* LiIrNiGa [F-43m]: PBEsol volume 12 Å³/atom
* CuPtAl3 [P2/m], 1 + 1 superlattice: r2SCAN density 7.344 g/cm³, mean distance to the nearest neighbour 2.479 Å, lattice constant a 5.035 Å, lattice constant b 4.184 Å, lattice constant c 7.289 Å, β of the conventional cell 90.27 °
* Cd2In2BiSbSe2 [Pm], SL with (m, n) = (2, 2): PBEsol volume 32 Å³/atom
* Cd4S2SeTe [I-4]: BLYP (remark: doubtful: it includes the strain energy of another functional's geometry) formation energy -0.6 eV/atom
* Ta4Al3Si3 [P2/m], 1 + 1 superlattice: PET-OMat-S (machine-learned potential) formation energy -0.3 eV/atom
* ordered AlSe0.5S0.5 [Cmme], SL with (m, n) = (2, 2): HSE06 mean distance from Se to its 5 nearest neighbours 2.672 Å
* LiScS2 [P3m1]: vdW-DF2 electron effective mass 0.87 m_e
* YScN2 [P4/mmm], 1 + 1 superlattice: MS-B86bl (remark: doubtful) electron effective mass 0.21 m_e
* AlGaSSe2 [Pmm2], SL with (m, n) = (2, 2): PBEsol+D3(BJ) (remark: doubtful: it includes the strain energy of another functional's geometry) formation energy -0.7 eV/atom
* Ta4Pt4SiGe3 [Pm]: r2SCAN mean distance from Ta to its 15 nearest neighbours 3.016 Å
* LaNi2In [Pmma]: PET-OMat-S (machine-learned potential) volume 19 Å³/atom
* Co2AsTe2, sheet, two layers, turned 180°, Te over Te: HSE06+D3(BJ) (remark: doubtful) work function 5.0 eV
* NiPtAu2Ag4 [Pc], SL with (m, n) = (2, 2): PBEsol formation energy 0.0 eV/atom
* KNaIn2As2 [Cm], SL with (m, n) = (1, 1): PBEsol (remark: doubtful: the gap is so narrow that the bands may be inverted) hole mass (harmonic mean over directions) 0.600 m_e
* ZrCuGa [P63/mmc]: PBEsol formation energy -0.5 eV/atom
* LiAu2 [Fd-3m]: BLYP density of states within about 0.4 eV of the Fermi level 0.284 states/eV per atom
* Ni3HgGa2 [P4/mmm]: PBEsol density of states within about 0.4 eV of the Fermi level 0.488 states/eV per atom
* Ba2CuAs [Fm-3m]: SevenNet-0 (machine-learned potential) volume 32 Å³/atom
* B4SbAsP2 [Pm], 2 + 2 superlattice: PET-OMat-S (machine-learned potential) formation energy 0.0 eV/atom
* NbSeS [P3m1], 4 + 4 superlattice: r²SCAN+D3(BJ) density 5.445 g/cm³, mean distance to the nearest neighbour 2.534 Å, lattice constant a 3.416 Å, lattice constant c 24.62 Å, mean distance from S to its 3 nearest neighbours 2.481 Å, mean distance from Se to its 3 nearest neighbours 2.588 Å
* GeSc2S2Te2 [Imm2]: PBEsol formation energy -1.0 eV/atom
* Co10CuPd [P-6m2], SL with (m, n) = (2, 2): PBEsol calculated band gap 0.0 eV
* Zr2CuAs2 [P63/mmc]: AM05 density of states within about 0.4 eV of the Fermi level 0.523 states/eV per atom
* Eu2Zn4Si3Ge [Amm2]: PBEsol volume 18 Å³/atom